formula & case & functional & remark & gallium-69 contact hyperfine constant [MHz] & b(⁶⁹Ga) (axial hf term, A∥ = a + 2b) [MHz] \\
\hline
GaN & gallium-on-nitrogen antisite, charge +2, spin 1, about C3v symmetry, nucleus: Ga with 3 N at 1.90 to 1.92 Å and 1 Ga at 2.37 Å, 2.37 Å from the atom with the most spin, mean of 3 alike & hybrid DFT (HSE06) & the isotropic part lacks core polarization & 111 & 32.4 \\